DFT results

## the reaction Mo(PhEt)2* + O* → Mo(cyclo[C(CHCH3)CHCHCHCHCH])(PhEt)* + OH* on Mo(110) precovered with 9.1 O per nm², 1.75 nm² cell, PhEt: ethylbenzene
r2SCAN+rVV10//rev-vdW-DF2 results
remark: the same calculation in rev-vdW-DF2 missed its lab check on clean surfaces' barriers; includes a transfer of charge that depends on the cell, and is probably overstated
E_a relative to separately adsorbed reactants: 2.23 eV

## reaction SiF* + H* → HF* + Si* on Rh(111)
r2SCAN+rVV10//rev-vdW-DF2 results
remark: the same calculation in rev-vdW-DF2 missed its lab check; the slab's lower magnetic state isn't used
E_a relative to separately adsorbed reactants: 2.55 eV

## the reaction RhF6* + AlCl2* → RhF5* + AlCl2F* on Al/Rh-terminated RhAl(110)
optB88-vdW//rev-vdW-DF2 results
remark: the same calculation in rev-vdW-DF2 missed its lab check; only an estimate, as no saddle converged; the top lies below the separated reactants or products
E_a relative to separately adsorbed reactants: -1.38 eV

## reaction Ru(hfac)2* + O* → Ru(CF3C(O)CC(CF3)O)(hfac)* + OH* on Ru(0001), hfac: hexafluoroacetylacetonate
optB88-vdW//rev-vdW-DF2 results
remark: the same calculation in rev-vdW-DF2 missed its lab check
E_a relative to separately adsorbed reactants: 2.10 eV

## reaction Cu(hfac)2* + H* → Cu(hfac)* + Hhfac* on Al-terminated θ-CuAl2(001), Hhfac: hexafluoroacetylacetone (enol), hfac: hexafluoroacetylacetonate
RPBE//rev-vdW-DF2 results
E_a relative to separately adsorbed reactants: 1.25 eV

## Ir(CH2CHCH2)2* + O* -> Ir(CH2CHCH2)* + CH2CH(CH2)O* on Ir (211)
r2SCAN+rVV10//rev-vdW-DF2 results
remark: the same calculation in rev-vdW-DF2 missed its lab check; only an estimate, as no saddle converged
E_a relative to separately adsorbed reactants: 2.79 eV

## reaction SiH4* + Cl* → SiH3* + HCl* on Si-terminated C54-TiSi2(111) precovered with 10.3 Cl per nm², A = 1.36 nm²
rev-vdW-DF2 results
remark: this method missed its lab check on clean surfaces' barriers; the surface itself rearranges; the layer rearranges into a lower form than its reference; the layer has a lower arrangement that the search missed; the layer rearranges into a higher form than its reference, and a lower one may exist; may include a further rebuilding of the surface; a lower path may have been missed; only an estimate, as no saddle converged
E_a relative to separately adsorbed reactants: 2.32 eV

## reaction Ti(CH3CH(CH2)CH3)Br3* + H* → TiBr3* + CH3CH(CH3)CH3* on Al-terminated γ-TiAl(110)
RPBE//rev-vdW-DF2 results
remark: a much lower path may exist
E_a relative to separately adsorbed reactants: 1.06 eV

## Al(N(CH3)2)2 + ScBr3 → Al(N(CH3)2)2Br + ScBr2 (all species adsorbed, Al3Sc(111), Al/Sc termination)
rev-vdW-DF2 results
remark: this method missed its lab check; the top lies below the separated reactants or products
E_a relative to separately adsorbed reactants: 0.45 eV

## elementary step SiCl* + H* → HCl* + Si* on Mo5Si3(110) with Si termination
r2SCAN+rVV10//rev-vdW-DF2 results
remark: the same calculation in rev-vdW-DF2 missed its lab check
E_a relative to separately adsorbed reactants: 2.27 eV

## surface reaction SiH4* + F* → SiH3* + HF* on the Si-terminated TaSi2(10-12) surface
optB88-vdW//rev-vdW-DF2 results
remark: the same calculation in rev-vdW-DF2 missed its lab check; the surface itself rearranges; the barrier may be far too high, as the path may not begin at the reactant's lowest pose
E_a relative to separately adsorbed reactants: 1.64 eV

## reaction W(N(CH3)2)* + H* → W* + HN(CH3)2* on W(110)
optB88-vdW//rev-vdW-DF2 results
remark: the same calculation in rev-vdW-DF2 missed its lab check; the saddle is only one stage's, and another may be higher; DFT didn't follow the whole path
E_a relative to separately adsorbed reactants: 1.19 eV

## reaction H2O* + O* → 2 OH* on Si-terminated tetragonal WSi2(112)
rev-vdW-DF2 results
remark: this method missed its lab check; the surface itself rearranges; a lower minimum lies just before the saddle; the top lies below the separated reactants or products
E_a relative to separately adsorbed reactants: -0.32 eV

## reaction SiH4* + Br* → SiH3* + HBr* on Si-terminated ZrSi2(021) (axes c < a < b)
optB88-vdW//rev-vdW-DF2 results
remark: the same calculation in rev-vdW-DF2 missed its lab check; a lower path, on which other bonds change too, may exist
E_a relative to separately adsorbed reactants: 1.86 eV

## c-[C(CHCH3)CHCHCHCH]* + O* → c-[C(CHCH2)CHCHCHCH]* + OH* on Ni(111)
optB88-vdW//rev-vdW-DF2 results
remark: the same calculation in rev-vdW-DF2 missed its lab check
E_a relative to separately adsorbed reactants: 1.29 eV

## reaction Al(N(CH3)2)* + H* → Al* + HN(CH3)2* on Al-terminated Al3Ta(110)
rev-vdW-DF2 results
remark: this method missed its lab check; a lower minimum lies just before the saddle
E_a relative to separately adsorbed reactants: 1.00 eV